DFT results

formula & symmetry & case & method & result \\
\hline
magnesite (MgCO3) & R-3c & -3% uniaxial strain along [1-100] & PET-OMat-S+D3(BJ) (machine-learned potential) & E_strained − E_unstrained 6.066 meV atom⁻¹; axial stress under uniaxial loading (tensile positive) -6.666 GPa \\
Zr3TeSe5 & P31m & - & HSE06+D3(BJ) & calculated direct band gap 1.308 eV \\